Computed values

- Ba3 Nb1 O7 Rh1 in I4mm, under biaxial strain of +1.2% in the (100) plane: DFT-PBEsol lattice constant c 21.57 Å, density 6.679 g/cm³, mean distance to the nearest neighbour 2.170 Å, shortest distance from O to its first shell of neighbours 1.926 Å, longest distance from O to its first shell of neighbours 2.065 Å, strain normal to the (100) plane -0.742 %
- C1 N4 Ta4 Zr1 in R3m, pressure: 7.5 GPa: DFT-r2SCAN (remark: doubtful) lattice constant c 38.38 Å
- S7 Se1 Sn4 in R3m, under biaxial strain of -2.4% in the (10-10) plane: DFT (LDA) lattice constant c 17.30 Å, density 4.871 g/cm³, mean distance to the nearest neighbour 2.547 Å, shortest distance from S to its first shell of neighbours 2.529 Å, longest distance from S to its first shell of neighbours 2.580 Å, strain normal to the (10-10) plane 1.525 %
- HgZnS2 in R3m, -1.6% biaxial strain in the (11-20) plane: DFT-PBEsol lattice constant c 19.35 Å, density 6.268 g/cm³, mean distance to the nearest neighbour 2.360 Å, shortest distance from Zn to its first shell of neighbours 2.292 Å, longest distance from Zn to its first shell of neighbours 2.381 Å, strain normal to the (11-20) plane 1.661 %
- Ba2 O6 Ti1 Zr1 in P4/mmm, ε_[100] = +1.2%, uniaxial: DFT (LDA) lattice constant c 4.070 Å, density 6.301 g/cm³, mean distance to the nearest neighbour 2.163 Å, shortest distance from Ti to its first shell of neighbours 1.965 Å, longest distance from Ti to its first shell of neighbours 2.035 Å, mean transverse strain -0.289 %
- wurtzite AlAs in P63mc, under biaxial strain of +2.4% in the (10-10) plane: DFT-PBEsol lattice constant c 6.747 Å, density 3.576 g/cm³, mean distance to the nearest neighbour 2.465 Å, shortest distance from Al to its first shell of neighbours 2.465 Å, longest distance from Al to its first shell of neighbours 2.510 Å, strain normal to the (10-10) plane -1.546 % [experiment: unstrained AlAs (F-43m): density 3.7 g/cm³]
- NaNbO3 in Pna21, -1.5% biaxial strain in the (001) plane: DFT (LDA) (remark: doubtful) lattice constant c 7.862 Å, mean distance to the nearest neighbour 1.947 Å, shortest distance from Nb to its first shell of neighbours 1.827 Å, longest distance from Nb to its first shell of neighbours 2.177 Å, strain normal to the (001) plane 1.256 %
- Cd1 Mg1 O6 Sn2 in R3, under biaxial strain of -0.75% in the (10-10) plane: DFT-PBEsol lattice constant c 14.32 Å, density 6.492 g/cm³, mean distance to the nearest neighbour 2.065 Å, shortest distance from Sn to its first shell of neighbours 2.040 Å, longest distance from Sn to its first shell of neighbours 2.134 Å, strain normal to the (10-10) plane 0.605 %
- Ba2 O6 Sn1 Ti1 in P4/mmm, ε_[100] = +1.5%, uniaxial: DFT-PBEsol lattice constant c 8.068 Å, density 6.608 g/cm³, mean distance to the nearest neighbour 2.166 Å, shortest distance from Ti to its first shell of neighbours 1.940 Å, longest distance from Ti to its first shell of neighbours 2.064 Å, mean transverse strain -0.360 %
- Al2 Ba1 Hf1 O6 in P4/mmm, pressure: 1.5 GPa: DFT-r2SCAN (remark: doubtful) lattice constant c 7.419 Å
- Ba3 O9 Sn2 Ti1 in P4/mmm, under biaxial strain of -1.6% in the (100) plane: DFT-r2SCAN lattice constant c 12.05 Å, density 6.946 g/cm³, mean distance to the nearest neighbour 2.170 Å, shortest distance from Sn to its first shell of neighbours 2.015 Å, longest distance from Sn to its first shell of neighbours 2.070 Å, strain normal to the (100) plane 1.104 %
- O2 P2 Pb2 Zn3 in I4/mmm, ε_[100] = -3.6%, uniaxial: PBE+D3(BJ) lattice constant c 18.27 Å, density 7.976 g/cm³, mean distance to the nearest neighbour 2.319 Å, shortest distance from Pb to its first shell of neighbours 2.570 Å, longest distance from Pb to its first shell of neighbours 2.649 Å, mean transverse strain 1.397 %